First-principles data

formula; system; functional; remark; ΔG of adsorption at 200 °C and a pressure of 10 Pa, harmonic adsorbate model [eV]; ΔG of adsorption at 300 °C and a pressure of 10 Pa, harmonic adsorbate model [eV]; ΔG of adsorption at 400 °C and a pressure of 10 Pa, harmonic adsorbate model [eV]
HiPr-amd adsorbed on Al/Co-terminated CoAl(110); HiPr-amd: N,N'-diisopropylacetamidine; r2SCAN+rVV10//rev-vdW-DF2; "the same calculation in rev-vdW-DF2 missed its lab check on binding energies; the program warned about an electronic state; the slab's lower magnetic state isn't used"; -0.33; 0.01; 0.34
CH3NCH2* on Ir(111); -; r2SCAN+rVV10//rev-vdW-DF2; the same calculation in rev-vdW-DF2 missed its lab check on binding energies; -0.85; -0.56; -0.28
CH3CCH adsorbed on Si-terminated PtSi(011) (axes b < a < c); -; optB88-vdW//rev-vdW-DF2; the same calculation in rev-vdW-DF2 missed its lab check on binding energies; -0.91; -0.64; -0.38
AlHF2 adsorbed on Al/Ir-terminated IrAl(110); -; r2SCAN+rVV10//rev-vdW-DF2; "the same calculation in rev-vdW-DF2 missed its lab check on binding energies; a bond is so stretched that an adsorbate may be little more than its pieces"; -2.22; -1.96; -1.71
NiI2* on Ni(111); -; optB88-vdW//rev-vdW-DF2; the same calculation in rev-vdW-DF2 missed its lab check on binding energies; -2.68; -2.41; -2.14
CH3CCH/MoSi2(10-11) (hexagonal phase, Si termination); -; rev-vdW-DF2; this method missed its lab check on binding energies; -1.23; -0.95; -0.68
NH3* on Mo(110); -; rev-vdW-DF2; this method missed its lab check on binding energies; 0.00; 0.22; 0.43
Si3H8 adsorbed on Sc/Si-terminated ScSi(010) (axes c < a < b); -; RPBE//rev-vdW-DF2; "the same calculation in rev-vdW-DF2 missed its lab check on binding energies; some starts fell apart, so it may be short-lived"; 0.50; 0.82; 1.14